Computed values

At the r2SCAN molecular dynamics level, a recoiling Si atom in Si3N4 (β-Si3N4 structure, bonded to 4 N, 182-atom cell at 0 K, kicked along [-0.9 -0.1 1 -0.09], 56° from pointing at a bonded neighbour, on a line that passes 1.3 Å from the N atom 3.0 Å ahead) shows a highest kinetic energy reached by any atom except the primary knock-on atom after a recoil of 32.6 eV of 3.7 eV and a highest kinetic energy reached by any atom except the primary knock-on atom after a recoil of 39.1 eV of 3.2 eV.
At the r2SCAN molecular dynamics level, the recoil ejection of Ti from the surface of initially bare TiN(100), then modified (N replaced by 3 F: 2.8 per nm²) (kick along the outward normal to the Ti atom, which has 1 Ti-N and 4 Ti-F bonds to the surface and lies 0.20 Å below the highest atom, 0.71 nm² cell at 0 K) (remark: not checked against measurements; the free atom's calculated spin isn't the real one's) shows an estimated final outward KE of ejected Ti following a recoil of 9.018 eV of 0.16 eV, an estimated final outward KE of ejected Ti following a recoil of 9.597 eV of 0.73 eV and an estimated final outward KE of ejected Ti following a recoil of 15.26 eV of 5.90 eV.
At the harmonic transition-state theory on optB88-vdW//rev-vdW-DF2 level, the reaction Ir(MeCp)(cod)* → Ir(cod)* + (MeCp)* on Ir(211) precovered with 7.7 CO per nm² (1.82 nm² cell, cod: 1,5-cyclooctadiene) (remark: the same calculation in rev-vdW-DF2 missed its lab check on clean surfaces' barriers; no saddle, and the path may rise further; may be too fast, as any rise to the separated fragments isn't counted) shows a log10 of the rate constant of the forward reaction in s⁻¹ at 200 °C of -1.4, a log10 of the rate constant of the forward reaction in s⁻¹ at 300 °C of 0.8, a log10 of the rate constant of the forward reaction in s⁻¹ at 400 °C of 2.3 and a base-10 logarithm of the reaction probability per incident gas molecule at 300 °C, if not blocked by the layer of -6.1.
According to HSE06 on r2SCAN geometries, substitutional S on the As site at the As-core vacancy-type Frank partial in GaAs (gallium(III) arsenide) in No. 216 (Burgers vector b = 1/3⟨111⟩, dislocation line ∥ ⟨110⟩, stacking fault plane (111), most stable core found, defect spacing along the line 16.0 Å) (remark: not checked against measurements) has a most stable charge state at the dislocation core with the Fermi level at mid-gap of 1 e and an equilibrium charge state q in the bulk for E_F = E_VBM + E_g/2 of 1 e.
According to r2SCAN+rVV10, the reaction Si-H* + Ta(NtBu)(NEt2)3 → Si-Ta(NtBu)(NEt2)2* + HNEt2 (ligand exchange on a hydrogen-ended surface) on Si(100)-(2×1), with one H on each dimer atom (1.18 nm² cell) (remark: not checked against measurements) has a pre-reaction adsorption energy (negative = energetically favorable) of -0.94 eV, a final-state energy with the by-product desorbed, referenced to the isolated reactants of -0.02 eV, a reaction energy ΔE at the best site sampled, with reactants and products at infinite separation of -0.39 eV, a pre-desorption reaction energy E_rxn (vs. separated reactants) of -0.49 eV and an energy required to desorb the gaseous product of 0.48 eV.
At the DD-PBE0 on HSE06 geometries level, the silicon–nitrogen complex (Si_Al–N_i) in wurtzite aluminum nitride (charge +1, spin 1/2, about Cs symmetry, nucleus: Al with 5 N at 1.85 to 2.20 Å, 2.2 Å from the atom with the most spin, mean of 2 alike) shows a quadrupole coupling constant C_Q(²⁷Al) of 12.3 MHz and a net spin within the atom's Voronoi cell of 0.018 electrons.
At the RPBE//r2SCAN+rVV10 level, bare Rh(111) following oxygen adsorption, 4.0 × 10¹⁴ cm⁻² O added (surface unit cell of 0.75 nm²) (remark: r2SCAN+rVV10 missed its lab check on level shifts; r2SCAN+rVV10's magnetism here may be an artefact) shows a vacuum level relative to the Fermi level of 5.42 eV and a change in surface work function compared with the surface before modification of 0.43 eV.
At the r2SCAN+rVV10 level, the reaction O-BEt2* + O3 → O-BEt(OOOEt)* (oxidant's insertion; following O-H* + BEt3 → O-BEt2* + C2H6; the grafted B is bonded to one O of the surface) on α-cristobalite SiO2(101) with 4.9 single silanols per nm² (1.63 nm² cell) shows a length of the newly formed B-O bond in the product of 1.38 angstrom and a length of the newly formed C-O bond in the product of 1.44 angstrom.